Calculated properties

HSE06 hybrid DFT predicts that manganese at the niobium position (MnNb) in Al3 Nb1 Ru6 Ti2 in P3̄m1 (1 in 4) (remark: doubtful) has a net spin moment of the cell of 2.124 μB. LMBJ predicts that arsenic at the sulfur position (AsS) (next to 3 Pb and 2 Sn) in Pb3 S4 Sn1 in Amm2 (1 in 12) has a net spin moment of the cell of 0.926 μB and a largest spin moment on one atom of 0.155 μB. HSE06+SOC gives Te substituting for I in TlBr2I in P63/mmc (1 in 8) a net spin moment of the cell of 1.021 μB, a largest spin moment on one atom of 0.597 μB and a largest orbital moment on one atom, in size of 0.549 μB. DFT (PBEsol) gives copper at the nickel position (CuNi) (next to 4 C) in C2 Cl1 Cs1 N2 Ni1 in I4/mmm (1 in 4) (remark: doubtful) a net spin moment of the cell of 3.002 μB. MS1 gives antimony at the sulfur position (SbS) (site 1 of 3) in orpiment (arsenic trisulfide) (1 in 24) a net spin moment of the cell of 1 μB and a largest spin moment on one atom of 0.292 μB. r2SCAN meta-GGA gives a neutral Ca-on-Bi antisite in BaCaBiBr in R-3m (32-atom cell) a net spin moment of the cell of 1 μB and a largest spin moment on one atom of 0.231 μB. mBJ predicts that H substituting for O in tetragonal LaVO4 in I41/amd (12.5% H) has a net spin moment of the cell of 1 μB and a largest spin moment on one atom of 0.846 μB. DFT (PBEsol) predicts that a neutral cesium monovacancy (VCs) (site 1 of 3) in Cs3 Rb1 Te2 in P4̄m2 (24-atom cell) (remark: doubtful: the moment doesn't fit the electron count, so bands are partly filled on this k-mesh) has a net spin moment of the cell of 0.799 μB and a largest spin moment on one atom of 0.101 μB. HISS predicts that aluminum at the zinc position (AlZn) in Cs2 Po2 Zn1 in C2/c (1 in 6) (remark: doubtful) has a net spin moment of the cell of 0.500 μB and a largest spin moment on one atom of 0.140 μB. HSE06 hybrid DFT predicts that manganese at the iridium position (MnIr) in Ba1 H6 Ir1 Na1 in F4̄3m (1 in 4) has a net spin moment of the cell of 2 μB and a largest spin moment on one atom of 2.125 μB. DFT (PBEsol) gives K3 Na3 Pt3 Sb1 Te5 in Cm (middle pair) (remark: doubtful: the moment doesn't fit the electron count, so bands are partly filled on this k-mesh) a net spin moment of the cell of 1.766 μB and a largest spin moment on one atom of 0.190 μB. TASK predicts that fluorine at the oxygen position (FO) (site 2 of 4) in JBW-type silica (1 in 24) has a net spin moment of the cell of 1 μB. EV93 predicts that bismuth at the selenium position (BiSe) in yttrium fluoroselenide (YSeF) in P6₃/mmc (1 in 18) has a net spin moment of the cell of 0.995 μB and a largest spin moment on one atom of 0.323 μB. r2SCAN+rVV10 predicts that Mg6 P1 Se5 in R3m (far pair) has a net spin moment of the cell of 2 μB, a largest spin moment on one atom of 0.462 μB and an interaction energy of the pair (negative for attraction) of -0.049 eV. TASK predicts that a neutral Br vacancy (site 1 of 2) in Cs2NbSBr5 in I4mm (36-atom cell) has a net spin moment of the cell of 0.978 μB and a largest spin moment on one atom of 0.740 μB. DFT (PBEsol) predicts that a neutral nitrogen monovacancy (VN) (next to 2 Al and 4 Sc) in Al1 N5 Sc4 in I4/m (30-atom cell) (remark: doubtful) has a net spin moment of the cell of 0.143 μB and a largest spin moment on one atom of 0.008 μB. r2SCAN meta-GGA predicts that boron at the silicon position (BSi) in O5 Si1 Zn2 in Imm2 (1 in 4) has a net spin moment of the cell of 1 μB and a largest spin moment on one atom of 0.174 μB. DFT (PBEsol) predicts that iron at the manganese position (FeMn) in F7 K2 Mn2 Rb1 in I4/mmm (1 in 4) (remark: not the ground state) has a net spin moment of the cell of 19 μB and a largest spin moment on one atom of 4.308 μB. LAK predicts that a neutral La vacancy in LaYO3 in P-6m2 (30-atom cell) has a net spin moment of the cell of 3 μB and a largest spin moment on one atom of 0.230 μB. r2SCAN+D4 predicts that a neutral Cd-on-Te antisite (site 2 of 7) in Cd6HgTe7 in R3m (42-atom cell) has a net spin moment of the cell of 0.000 μB and a largest spin moment on one atom of 0.000 μB. PBEsol+SOC predicts that Y substituting for Nb in wolframite-type ScNbO4 in P2/c (1 in 4) has a net spin moment of the cell of 1.999 μB, a largest spin moment on one atom of 0.257 μB and a largest orbital moment on one atom, in size of 0.002 μB. WC gives Be substituting for Si in B20 CoSi in P213 (25% Be) (remark: doubtful: the moment doesn't fit the electron count, so bands are partly filled on this k-mesh) a net spin moment of the cell of 1.817 μB and a largest spin moment on one atom of 0.492 μB. HISS gives a neutral potassium monovacancy (VK) in Cl2 I2 K2 Mg1 in I4/mmm (35-atom cell) a net spin moment of the cell of 1 μB. DFT-LDA predicts that vanadium at the zinc position (site 2 of 2) in Cd2 Te3 Zn1 in P1 (1 in 4) (remark: doubtful: the moment doesn't fit the electron count, so bands are partly filled on this k-mesh) has a net spin moment of the cell of 2.889 μB and a largest spin moment on one atom of 3.063 μB.